First-principles data

crystal, symmetry, functional, main component Vzz of the EFG tensor at Mn [×10²¹ V/m²], ηQ(Mn), absolute value of eQV_zz/h at the manganese nucleus [MHz], maximum manganese nuclear quadrupole resonance (NQR) frequency [MHz]
triclinic C15H15MnN4O5, P-1, r²SCAN+rVV10, 3.30, 0.30, 26.3, 7.77